First-principles data

When La4GeBi2Se [No. 10] is calculated with r2SCAN+rVV10, the mean Bader basin volume V_Bader of La is 24.6 Å^3, the mean Bader basin volume V_Bader of Ge is 38.4 Å^3, the mean Bader basin volume V_Bader of Bi is 45.1 Å^3 and the mean Bader basin volume V_Bader of Se is 35.8 Å^3.

We ran r²SCAN on Al6Pd [No. 63] and found that its mean Bader basin volume V_Bader of Pd is 30.4 Å^3 and its mean Bader basin volume V_Bader of Al is 13.7 Å^3.

We ran r²SCAN on AuAgPd2Sc4 [No. 166] and found that its mean Bader basin volume V_Bader of Sc is 11.2 Å^3, its mean Bader basin volume V_Bader of Pd is 26.1 Å^3, its mean Bader basin volume V_Bader of Ag is 24.7 Å^3 and its mean Bader basin volume V_Bader of Au is 28.3 Å^3.

When SnBiKS3 [No. 11] is calculated with r2SCAN+rVV10, the mean Bader basin volume V_Bader of K is 21.5 Å^3, the mean Bader basin volume V_Bader of Bi is 21.4 Å^3, the mean Bader basin volume V_Bader of Sn is 28.8 Å^3 and the mean Bader basin volume V_Bader of S is 31.9 Å^3.

When Rh12Zr4P [No. 229] is calculated with r²SCAN, the mean Bader basin volume V_Bader of Zr is 12.4 Å^3, the mean Bader basin volume V_Bader of Rh is 16.6 Å^3 and the mean Bader basin volume V_Bader of P is 9.8 Å^3.

We ran r²SCAN on AuPd5Te [No. 123] and found that its mean Bader basin volume V_Bader of Pd is 16.6 Å^3, its mean Bader basin volume V_Bader of Au is 17.9 Å^3 and its mean Bader basin volume V_Bader of Te is 19.7 Å^3.

When Y2MgGeO6 [R-3] is calculated with r²SCAN, the mean Bader basin volume V_Bader of Y is 12.5 Å^3, the mean Bader basin volume V_Bader of Mg is 4.3 Å^3, the mean Bader basin volume V_Bader of Ge is 5.8 Å^3 and the mean Bader basin volume V_Bader of O is 12.4 Å^3.

We ran r²SCAN on Sr2ZnO6H6 [No. 14] and found that its mean Bader basin volume V_Bader of Sr is 16.2 Å^3, its mean Bader basin volume V_Bader of Zn is 9.2 Å^3, its mean Bader basin volume V_Bader of O is 14.8 Å^3 and its mean Bader basin volume V_Bader of H is 2.1 Å^3.

We ran r²SCAN on NiFeB2 [No. 38] and found that its mean Bader basin volume V_Bader of Fe is 8.7 Å^3, its mean Bader basin volume V_Bader of Ni is 9.0 Å^3 and its mean Bader basin volume V_Bader of B is 7.1 Å^3.

We ran r2SCAN+U on EuCrP2O8 [No. 15] and found that its mean Bader basin volume V_Bader of Eu is 16.0 Å^3, its mean Bader basin volume V_Bader of Cr is 7.4 Å^3, its mean Bader basin volume V_Bader of P is 2.8 Å^3 and its mean Bader basin volume V_Bader of O is 14.3 Å^3.

We ran r²SCAN on Al3MnSc4 [No. 47] and found that its mean Bader basin volume V_Bader of Sc is 12.7 Å^3, its mean Bader basin volume V_Bader of Mn is 24.4 Å^3 and its mean Bader basin volume V_Bader of Al is 26.5 Å^3.

We ran r²SCAN on ZnPdSr6 [No. 163] and found that its mean Bader basin volume V_Bader of Sr is 37.9 Å^3, its mean Bader basin volume V_Bader of Pd is 63.4 Å^3 and its mean Bader basin volume V_Bader of Zn is 74.1 Å^3.